First-principles data

| formula | symmetry | functional | result | experiment |
|---|---|---|---|---|
| cubic PbTe(100)/cubic KBr(100) interface | - | r2SCAN+rVV10 | interfacial work of separation 0.394 J/m^2; shortest interatomic distance across the interface 3.44 Å; interface dipole Δ 0.895 eV | - |
| rock-salt titanium carbide | Fm-3m, No. 225 | r²SCAN | bulk elastic modulus 264 GPa | bulk modulus 242 GPa (rock-salt) |